Calculated properties

At the r2SCAN on r2SCAN+rVV10 geometries level, a surface Ru atom (bonded to 9 Ru, and to O of the adsorbate; level with the adsorbate-free surface's top heavy atom) beside intact adsorbed H2O on clean Ru(0001) (adsorbate coverage of 0.99 per nm²) shows a Bader charge on Ru in the ground state of 0.10 e and a QTAIM charge of Ru in the presence of the core hole, including the hole's charge of -0.17 e.